Simulation summary

crystal, system, method, remark, "adsorption energy of the intact molecule, negative when bound [eV]"
a-Si3N4 slab terminated by NH2 (4.3 nm⁻²) and NH (4.3 nm⁻²), "TiCl4 adsorbed on a full inhibitor layer of acetic acid (bound by AcOH + NH2* → C2H3O2* + NH3; 4.3 per nm²), 1.16 nm² of surface per supercell", HSE06-D3(BJ)//r²SCAN+rVV10, not checked against measurements; one patch of a glass that a learned potential made; the slab has a lower form, -1.15
a-SiO2 with a surface OH coverage of 4.1 per nm², "H2 adsorbed on a full inhibitor layer of hexamethyldisilazane (bound by SiMe3(NHSiMe3) + H* → SiC3H9* + SiC3H11N; 2.8 per nm²), 1.45 nm² of surface per supercell", ωB97M-V//r²SCAN+rVV10, r2SCAN+rVV10 missed its lab check on layers' densities and losses; one patch of a glass that a learned potential made; the slab has a lower form, -0.04
"W (110), bare", "dicarbonyl(methylcyclopentadienyl)(nitrosyl)molybdenum adsorbed on a full inhibitor layer of bis(dimethylamino)dimethylsilane (bound by SiMe2(NMe2)2 → SiC4H12N* + C2H6N*; 1.3 per nm²), less one molecule per cell,, 1.48 nm² of surface per supercell", rev-vdW-DF2//r²SCAN+rVV10, not checked against measurements, -4.19
"Mo (110), bare", "MoOCl4 adsorbed on a full inhibitor layer of acetylacetone (enol) (bound by Hacac → C5H7O2* + ½ H2; 3.3 per nm²), 1.54 nm² of surface per supercell", rev-vdW-DF2//r²SCAN+rVV10, "not checked against measurements; the adsorbed precursor is ionized, so this holds only at about one per cell", -1.69